Simulation summary

| Compound | Symmetry | Case | Method | Remark | Result |
|---|---|---|---|---|---|
| α-cristobalite SiO2(101) with 4.9 single silanols per nm² | - | etch step (*O)Si(OH)3 + H3PO4(g) → *OH + Si(OH)3(OPO(OH)2)(g) (H3PO4 breaking the last Si-O back bond; once the site has reacted with 2 H2O), 1.63 nm² cell | r²SCAN+rVV10 | - | vacuum-aligned HOMO level of the starting slab -8.26 eV; vacuum-aligned LUMO level of the starting slab -1.62 eV; E_HOMO − E_vac of the slab (after the step, any gaseous product desorbed) -7.75 eV; position of the slab's lowest empty electronic level after the step and loss of any gaseous product (vacuum level set to zero) -1.31 eV |
| breaking of the Si–O bond by aqueous HF plus H3O⁺ in a Si(NH2)2(OH)-OSiH3 cluster representing silicon oxynitride | - | associative mechanism, 3 additional explicit waters, preformed etchant complex at 1 mol/L | r²SCAN-D4/SMD//B3LYP-D4 | this method missed its lab check | Gibbs free energy of the third intermediate (adduct) relative to the separated reactants at 25 °C -109.3 kJ mol⁻¹; free energy of the adduct INT4 relative to the isolated reactants at 25 °C -87.5 kJ mol⁻¹; ΔG of the fifth intermediate (adduct) vs. separated reactants at 25 °C -86.2 kJ mol⁻¹; ΔG(TS6, Si–O cleavage) vs. separated reactants at 25 °C -74.3 kJ mol⁻¹; G(product complex) − G(separated reactants) at 25 °C -102.2 kJ mol⁻¹ |
| thiophene adsorbed on bare monoclinic HfO2(-111) | - | molecular adsorbate, areal density 0.76 nm⁻² | rev-vdW-DF2//r²SCAN+rVV10 | not checked against measurements | binding energy to the surface (negative if bound) -0.87 eV |
| clean (010) face of orthorhombic NiSi (Pnma, shortest axis b) | - | C atom (in C5MoO5; bonded to O and Mo; one of 5 alike) of reacted Mo(CO)6 (split into C5MoO5 (on Ni and Si) and CO (on Ni)), adsorbate coverage of 0.89 per nm² | r²SCAN ΔSCF on r²SCAN+rVV10 geometries | not checked against measurements; the thin slab distorts; the surface is metastable, as it has a lower form; other products may be lower | C 1s core-level shift (work function of the adsorbate-free surface added) with respect to C bound to O and Mo in gaseous molybdenum hexacarbonyl -2.50 eV; initial-state part of the C 1s shift (relative to C bonded to O and Mo in gaseous hexacarbonylmolybdenum, after adding the adsorbate-free surface's work function) 0.01 eV; final-state (screening) part of the C 1s shift (relative to C bonded to O and Mo in gaseous hexacarbonylmolybdenum, after adding the adsorbate-free surface's work function) -2.51 eV |
| gas-phase dissociative electron attachment e⁻ + SnCl3(NHtBu) → SnCl2(NHtBu) + Cl⁻ | - | - | r²SCAN-D4//ωB97X-D3(BJ) | not checked against measurements | thermochemical threshold E_th(0 K) -0.15 eV |
| CH3NH2 adsorbed on Si-terminated MnP-type RhSi(011) (axes b < a < c) | - | - | RPBE//rev-vdW-DF2 | the same calculation in rev-vdW-DF2 missed its lab check on binding energies | harmonic free energy of adsorption at 10 Pa and 200 °C 0.45 eV; harmonic free energy of adsorption at 10 Pa and 300 °C 0.69 eV; harmonic free energy of adsorption at 10 Pa and 400 °C 0.94 eV |
| L12 ScIr3 | Pm-3m | averaged over orientations, single crystal with fully diffuse surfaces | r²SCAN + a Boltzmann size-effect model | not checked against measurements; its bulk resistivity comes from a calculation that missed its lab check | square-wire resistivity at 295 K and 5 nm linewidth 34.5 uOhm cm; square-wire resistivity at 295 K and 10 nm linewidth 27.7 uOhm cm; square-wire resistivity at 295 K and 20 nm linewidth 24.4 uOhm cm; square-wire resistivity at 295 K and 50 nm linewidth 22.5 uOhm cm |
| hydrogen-terminated silicon (111) surface (one H per topmost atom) after replacing 2.6 hydrogen atoms per square nanometer with fluorine | - | recoil ejection of F from the surface, topmost F, bonded to 1 surface Si atom, initial velocity along the outward normal, 1.15 nm² supercell, T = 0 K | r²SCAN molecular dynamics | this method missed its lab check on differences between elements' cohesive energies; from the kinematics of one elastic head-on hit from behind, so not a sputtering threshold | He ion energy required to give the threshold recoil in a head-on elastic collision 11.4 eV; Ne ion energy required to give the threshold recoil in a head-on elastic collision 6.53 eV; Ar ion energy required to give the threshold recoil in a head-on elastic collision 7.47 eV; Kr ion energy required to give the threshold recoil in a head-on elastic collision 10.8 eV; Xe ion energy required to give the threshold recoil in a head-on elastic collision 14.8 eV; electron energy at which the maximum energy transfer T_max equals the threshold recoil energy 53.7 keV |
| gaseous TiCl(OMe)⁻ | - | anion of: chloro(methoxo)titanium | ωB97M-V//ωB97X-D3(BJ) | - | spin degeneracy of the electronic ground state 2 |
| gas-phase ion-pair formation e⁻ + AlH2(NEtMe) → AlH2⁻ + NEtMe⁺ (rearranged) + e⁻ | - | - | CCSD(T)//ωB97X-D3(BJ) | not checked against measurements | thermochemical threshold E_th(0 K) 8.20 eV |
| SiH3SiH(ads) → SiH3(ads) + SiH(ads) on CoSi2(111) with Si termination | - | - | RPBE//rev-vdW-DF2 | an earlier saddle may be higher | energy barrier for the surface reaction from the adsorbed initial state 0.62 eV |
| TiSi2 | Fddd | stoichiometric crystal, with a the shortest axis and c the longest | r²SCAN + transition-state theory with r²SCAN vibrations | this method missed its lab check on diffusion in compounds; leaves out a mechanism that could be faster; a lower path may exist | E_a of the net-transport (non-tracer) diffusivity of Ti along b at 300 °C 4.91 eV; log10 D_Ti (cm²/s) at 100 °C, ∥ b, net transport, not tracer -64.8; log10 D_Ti (cm²/s) at 300 °C, ∥ b, net transport, not tracer -41.7; log10 D_Ti (cm²/s) at 400 °C, ∥ b, net transport, not tracer -35.3; frequency factor D_0 of the titanium net-transport diffusivity (not the tracer value), b-axis direction 30 cm²/s; b-axis diffusion activation volume of Ti for net transport, not tracer diffusion 0.80 atomic volumes |